Computed values

Formula  Space group  System  Method  Remark  Result
monoclinic Ni4AgCu4Sn3  Cm, monoclinic  bismuth-on-tin substitution (next to 2 Ag, 6 Cu and 4 Ni), 1 of 9 replaced  PBEsol  -  mean density of states in a window of roughly ±0.4 eV centred on E_F 0.500 states/eV per atom
cubic MgZnPt6  Fm-3m, cubic  -  OFR2  -  mean density of states in a window of roughly ±0.4 eV centred on E_F 0.760 states/eV per atom; ΔE_mix vs. Pm-3m MgPt3 and Pm-3m ZnPt3 2.351 meV/atom
orthorhombic In3GaTeSe3  Pmn2_1, orthorhombic  neutral gallium antisite on the selenium site (site 3 of 3), 32-atom supercell, elemental reference states  LDA  doubtful: it includes the strain energy of another functional's geometry  E_form 2.77 eV
(100) tetragonal Ta4Co5 surface  I4/mmm, tetragonal  slab thickness = 16.0 Å  SevenNet-0 (machine-learned potential)  -  surface energy σ 2.86 J m-2
rhombohedral Mn2Cr3GaS8  R-3m, rhombohedral  -  PBE0  -  theoretical widest DOS gap near the Fermi level E_F 1.964 eV; theoretical electronic gap between occupied and empty levels 1.964 eV; maximum local spin moment 4.286 Bohr magnetons
IrAsTe  P213  (001) surface, 6.2 Å film  HISS  -  theoretical electronic band gap 1.19 eV
monoclinic NbSe2  Cm, monoclinic  -  r²SCAN+D3(BJ)-ATM  -  mean density of states in a window of roughly ±0.4 eV centred on E_F 0.714 states/eV per atom
monoclinic Ge6Si5C  Pm, monoclinic  arsenic-on-silicon substitution (site 2 of 5), 1 of 10 replaced  r2SCAN  -  substitution energy E_sub 0.26 eV
tetragonal CrTi2ZrN4  P4/mmm, tetragonal  hafnium-on-zirconium substitution, 1 of 4 replaced  PBEsol  -  a 4.288 Å; c lattice constant 4.291 Å; ⟨d⟩ from the doped site to its 6 NNs 2.131 Å; volumetric strain based on volume per atom -0.281 %
Ru3B  Cmcm  (110) surface, 13.3 Å film  PBEsol  -  surface energy σ 3.77 J m-2
AlSiP  P3m1  Hg substituting for Al (next to 3 P and 1 Si), 1 in 18  r2SCAN  -  substitution energy E_sub 2.39 eV
VRu2Si  P4/mmm  Ti substituting for V, 1 in 8  PBEsol  doubtful  a 4.148 Å; c lattice constant 2.955 Å; ⟨d⟩ from the doped site to its 8 NNs 2.557 Å; volumetric strain based on volume per atom 0.491 %
orthorhombic GaAl5P3As3  Pmm2, orthorhombic  neutral arsenic vacancy defect (site 1 of 3), 24-atom supercell, elemental reference states  r²SCAN-L  doubtful: it includes the strain energy of another functional's geometry  E_form 4.22 eV
Ti5NbCo6  Immm  -  MACE-MPA-0 (machine-learned potential)  -  bulk modulus 163 GPa
(100) tetragonal W2RuNi surface  I4/mmm, tetragonal  slab thickness = 5.7 Å  HSE06  -  mean density of states in a window of roughly ±0.2 eV centred on E_F 0.592 states/eV per atom
(110) tetragonal BaCaZn surface  I4mm, tetragonal  slab thickness = 13.6 Å  HSE06  -  mean density of states in a window of roughly ±0.2 eV centred on E_F 0.775 states/eV per atom